Compound	Method	Hirshfeld charge on the Ge in the product [e]	Hirshfeld charge on the Si in the product [e]
gas-phase insertion pathway from GeCl4 + SiH2 to GeCl3SiH2Cl	ωB97X-D3(BJ)	0.32	0.28